Calculated properties

Crystal; Case; Theory; Quadrupole coupling eQVzz/h of ²⁷Al [MHz]; Net spin on the atom (in its Voronoi cell) [electrons]
2H-AlN; titanium-silicon pair (Ti_Al–Si_Al), charge 0, spin 1, about C1 symmetry, nucleus: Al with 4 N at 1.85 to 1.91 Å, 2.95 Å from the atom with the most spin; r2SCAN on HSE06 geometries; 1.33; 0.018